First-principles data

AlSb, temperature: 300 by r2SCAN+rVV10 => κph ∥ c (300 K, BTE, r2SCAN) 56.25 W m⁻¹ K⁻¹ [measured: thermal conductivity = 60 W/(m K) (sphalerite, 300 K)]
BeO [Pnma], temperature: 300, grain: 20 by r2SCAN+rVV10 => κph ∥ c (300 K, BTE, r2SCAN) 87.14 W m⁻¹ K⁻¹ [measured: BeO (P63mc): thermal conductivity = 2.5 W/(cm K) (approximate)]